DFT results

## Si(111) contacted by Y5Si3
r2SCAN with HSE06 band edges results
n-type barrier height: 0.328 eV
p-type barrier height: 0.791 eV

## HfxTi1−xO2 (x = 0.8)/GaN gate stack
r2SCAN with hybrid band edges results
remark: a learned potential made the glass; this method failed a lab check: barrier for electrons
conduction-band offset ΔE_c (insulator relative to the semiconductor): 1.26 eV

## CaO(100) with a Ta2Si(101) overlayer
r2SCAN+rVV10 with HSE06 band edges results
remark: this method failed a lab check: a barrier's change between two metals on one substrate
n-type barrier height: 1.29 eV
p-type barrier height: 4.03 eV

## SrS(100) with a RuAl(100) overlayer
r2SCAN+rVV10 with HSE06 band edges results
remark: this method failed a lab check: a barrier's change between two metals on one substrate
n-type barrier height: 0.887 eV
p-type barrier height: 2.53 eV

## Si3Ge(210) [diamond structure (310)] with a NbAs2(20-1) overlayer
r2SCAN+rVV10 with HSE06 band edges results
remark: this method failed a lab check: a barrier's change between two metals on one substrate
n-type barrier height: 0.317 eV
p-type barrier height: 0.508 eV

## CdF2(111) with a NdZn(111) overlayer, fit 2
r2SCAN+rVV10 with HSE06 band edges results
remark: this method failed a lab check: a barrier's change between two metals on one substrate; 4f levels left out
n-type barrier height: 0.105 eV
p-type barrier height: 5.12 eV

## Cd2SeTe(001) contacted by Eu
r2SCAN with HSE06 band edges results
remark: this method failed a lab check: a barrier's change between two contacts on one III–V crystal; this method failed a lab check: a barrier's change between two nitrides or other such compounds on Si or Ge
n-type barrier height: -0.530 eV
p-type barrier height: 1.63 eV

## HfSiO4(101) with an Ir(100) overlayer
r2SCAN+rVV10 with HSE06 band edges results
remark: this method failed a lab check: a barrier's change between two metals on one substrate
n-type barrier height: 4.02 eV
p-type barrier height: 3.27 eV

## BaCeO3(010) with a Pt(100) overlayer
r2SCAN+rVV10 with HSE06 band edges results
remark: this method failed a lab check: a barrier's change between two metals on one substrate
n-type barrier height: 1.93 eV
p-type barrier height: 1.97 eV

## Fm-3m TiN(100) on Pm-3m SrTiO3(100), fit 2
r2SCAN+rVV10 with HSE06 band edges results
remark: this method failed a lab check: a barrier's change between two metals on one substrate
n-type barrier height: 0.125 eV
p-type barrier height: 3.21 eV

## LiF(100) with a Th(100) overlayer
r2SCAN+rVV10 with HSE06 band edges results
remark: this method failed a lab check: a barrier's change between two metals on one substrate
n-type barrier height: 4.53 eV
p-type barrier height: 7.32 eV

## CaTiO3(001) with a LaCuO3(10-14) overlayer
r2SCAN+rVV10 with HSE06 band edges results
remark: this method failed a lab check: a barrier's change between two metals on one substrate
n-type barrier height: 2.16 eV
p-type barrier height: 1.77 eV

## rhombohedral LaAlO3(0001) with a Cu3Sn(100) overlayer
r2SCAN+rVV10 with HSE06 band edges results
remark: this method failed a lab check: a barrier's change between two metals on one substrate
n-type barrier height: 1.27 eV
p-type barrier height: 3.98 eV

## AlGaN2(010) [wurtzite (10-10)] with an YCu5(10-10) overlayer
r2SCAN+rVV10 with HSE06 band edges results
remark: this method failed a lab check: a barrier's change between two metals on one substrate
n-type barrier height: 1.69 eV
p-type barrier height: 2.70 eV

## CsBr(110) with an Al(111) overlayer
r2SCAN+rVV10 with HSE06 band edges results
remark: this method failed a lab check: a barrier's change between two metals on one substrate
n-type barrier height: 2.86 eV
p-type barrier height: 2.71 eV

## Fm-3m Au(111) on F-43m ZnTe(111)A, fit 4
r2SCAN+rVV10 with HSE06 band edges results
remark: this method failed a lab check: a barrier's change between two metals on one substrate
n-type barrier height: 1.44 eV
p-type barrier height: 0.594 eV
measured: Au on ZnTe: Schottky barrier for holes 0.65 eV

## I4/mmm In(001) on Fm-3m NaBr(100)
r2SCAN+rVV10 with HSE06 band edges results
remark: this method failed a lab check: a barrier's change between two metals on one substrate
n-type barrier height: 2.20 eV
p-type barrier height: 3.14 eV

## B(01-12) with a fcc Co(100) overlayer, fit 2
r2SCAN+rVV10 with HSE06 band edges results
remark: this method failed a lab check: a barrier's change between two metals on one substrate
n-type barrier height: 1.20 eV
p-type barrier height: 0.855 eV

## Pt(001) on KMgF3(110) (cubic perovskite structure)
r2SCAN+rVV10 with HSE06 band edges results
n-type barrier height: 4.25 eV

## B6P(10-11) with a Zr(10-11) overlayer
r2SCAN+rVV10 with HSE06 band edges results
remark: this method failed a lab check: a barrier's change between two metals on one substrate
n-type barrier height: 0.730 eV
p-type barrier height: 2.47 eV

## LiCl(100) with a Ru(10-11) overlayer
r2SCAN+rVV10 with HSE06 band edges results
remark: this method failed a lab check: a barrier's change between two metals on one substrate
n-type barrier height: 3.85 eV
p-type barrier height: 4.04 eV

## YAlO3(110) with a Ti2O3(0001) overlayer
r2SCAN+rVV10 with HSE06 band edges results
remark: this method failed a lab check: a barrier's change between two metals on one substrate
n-type barrier height: 2.82 eV
p-type barrier height: 4.53 eV

## Ce(001)/YF3(001) (β-YF3 structure)
r2SCAN+rVV10 with HSE06 band edges results
n-type barrier height: 2.62 eV

## BP(110) contacted by HfC
r2SCAN with HSE06 band edges results
remark: this method failed a lab check: a barrier's change between two contacts on one III–V crystal; this method failed a lab check: a barrier's change between two nitrides or other such compounds on Si or Ge
n-type barrier height: 1.24 eV
p-type barrier height: 0.708 eV

## CdF2(110) with a Nb3Pt(100) overlayer, fit 3
r2SCAN+rVV10 with HSE06 band edges results
remark: this method failed a lab check: a barrier's change between two metals on one substrate
n-type barrier height: 0.186 eV
p-type barrier height: 5.04 eV

## Ti5Ge3 on Si(110)
r2SCAN with HSE06 band edges results
n-type barrier height: 0.314 eV
p-type barrier height: 0.805 eV

## KTaO3(110) with a Sc5Si3(10-10) overlayer
r2SCAN+rVV10 with HSE06 band edges results
remark: this method failed a lab check: a barrier's change between two metals on one substrate
n-type barrier height: -0.198 eV
p-type barrier height: 3.63 eV

## Hf(0001)/HfO2(100) (polar orthorhombic hafnia structure)
r2SCAN+rVV10 with HSE06 band edges results
n-type barrier height: 1.52 eV
measured: Hf on HfO2: Schottky barrier for electrons 2.15 eV (passive film grown on the metal, in electrolyte, internal photoemission)

## W(110)/ZnO(11−20) (wurtzite structure)
r2SCAN+rVV10 with HSE06 band edges results
n-type barrier height: -0.165 eV
measured: W on ZnO: Schottky barrier for electrons 0.49 eV ((0001) face, UV ozone cleaned, air exposed; ideality factor 3.2, I-V)

## MgO(100) with a Gd2BiO2(001) overlayer, fit 2
r2SCAN+rVV10 with HSE06 band edges results
remark: this method failed a lab check: a barrier's change between two metals on one substrate; 4f levels left out
n-type barrier height: 4.97 eV
p-type barrier height: 1.72 eV

## Al(100)–1L-MoS2 interface
r2SCAN+rVV10 with HSE06 band edges results
remark: this method failed a lab check: a barrier's change between two contacts, against spectra
n-type barrier height: 0.479 eV
p-type barrier height: 1.60 eV

## MgO2H2(0001) with a TiN(100) overlayer
r2SCAN+rVV10 with HSE06 band edges results
remark: this method failed a lab check: a barrier's change between two metals on one substrate
n-type barrier height: 2.47 eV
p-type barrier height: 4.08 eV